{"formula": "MeOH adsorbed on bare Ta(110)", "case": "coverage 0.81 per nm², intact", "xc": "vdW-DF2", "remark": "at best metastable, as a reacted form is lower in r2SCAN+rVV10", "min. d(O–Ta), adsorbate O to surface Ta [angstrom]": 2.51}
{"formula": "tBuOH adsorbed on bare cubic TaN(100), distorted", "case": "coverage 0.65 per nm², intact", "xc": "rev-vdW-DF2", "remark": "the thin slab distorts; the surface is metastable, as it has a lower form", "min. d(O–Ta), adsorbate O to surface Ta [angstrom]": 2.23}